crystal, space group, functional, remark, energy of formation [eV/atom]
NbTa3B4, Pmm2, vdW-DF3-opt2, -, -0.82
K2CaCl4, #139, PET-MAD-S 1.6+D3(BJ) (machine-learned potential), -, -2.50
In6C3N2, #166, r2SCAN, -, 0.55
Sr3Sc2TiO9, #164, SCAN+rVV10, doubtful: it includes the strain energy of another functional's geometry, -3.30